DFT results

crystal; space group; functional; result
AgLiWO4; I-4; DFT-PBEsol; "lowest optical-branch frequency at the BZ center (negative for an imaginary mode) 59.65 cm-1; one-third of the trace of the high-frequency dielectric tensor 3.468; n_avg (long-wavelength limit, mean over directions) 1.862; optical anisotropy Δn (ne − no) 0.121"
Ta2RuSi2; P4/mbm; PET-OMat-S (machine-learned potential); lowest optical-branch frequency at the BZ center (negative for an imaginary mode) 105.2 cm-1
RbLaS2; R-3m; DFT-PBEsol; "lowest optical-branch frequency at the BZ center (negative for an imaginary mode) 68.92 cm-1; one-third of the trace of the high-frequency dielectric tensor 4.825; n_avg (long-wavelength limit, mean over directions) 2.196; optical anisotropy Δn (ne − no) -0.273"
CuHg2TlSe4; Cm; PET-OMAD-S (machine-learned potential); lowest optical-branch frequency at the BZ center (negative for an imaginary mode) 19.85 cm-1